Q: What does harmonic transition-state theory on rev-vdW-DF2 give for the elementary step CCHC(C)CH(C)O* + * → CCHC(C)CHO* + C* on Ru(10-11) (remark: this method missed its lab check on barriers)?
A: The log₁₀ of the forward rate constant kf (s⁻¹) at 200 °C is 8.4, the log₁₀ of the forward rate constant kf (s⁻¹) at 300 °C is 9.3, the log₁₀ of the forward rate constant kf (s⁻¹) at 400 °C is 9.9 and the log10 of the reverse rate constant in s⁻¹ at 300 °C, per site at unit coverages is -0.7.

Task: estimate the harmonic transition-state theory on optB88-vdW//rev-vdW-DF2 result for the Langmuir–Hinshelwood step N(CH₃)₂* + N₂H₄* → HN(CH₃)₂* + NH₂NH* on Mo(110) (remark: the same calculation in rev-vdW-DF2 missed its lab check on barriers).
Answer: log10 of the forward rate constant in s⁻¹ at 200 °C, per site at unit coverages 7.8, log10 of the forward rate constant in s⁻¹ at 300 °C, per site at unit coverages 8.6, log10 of the forward rate constant in s⁻¹ at 400 °C, per site at unit coverages 9.2 and log10 of the reverse rate constant in s⁻¹ at 300 °C, per site at unit coverages 4.4